Calculated properties

| Formula | Case | Method | Remark | Result |
|---|---|---|---|---|
| InGaZnO₄ in a low-density amorphous state at 5.53 g/cm³ | In atom (bonded to 4 O; to 5 O without the defect; 2.60 Å from the defect) at an O vacancy (charge 0; the missing O was bonded to 3 In and 1 Ga; nearest metals In at 1.7 Å, Ga at 1.8 Å, In at 2.4 Å, In at 2.6 Å and Zn at 3.3 Å) | r2SCAN meta-GGA | such values missed their lab check, which had only other elements; a learned potential made the glass; the sign means little, as η is near 1 | ¹¹⁵In NMR quadrupolar coupling parameter C_Q 184 MHz; quadrupolar asymmetry 0.99 |
| α-cristobalite SiO2(101) with 4.9 single silanols per nm² | etch step (*NH)3SiF + HF(g) + H2O(g) → (*NH)2SiF2 + *NH2 + H2O(g) (HF breaking the Si-N back bond, with H2O as the proton's relay; NH in place of three of the site's O neighbours), 1.63 nm² cell | r2SCAN+rVV10 | - | change in zero-point energy from the adsorbed state to the transition state 0.03 eV; zero-point contribution to the energy of the transition state above the separated reactants 0.21 eV; zero-point energy correction to the co-adsorption energy of the reactant pair before reaction 0.19 eV |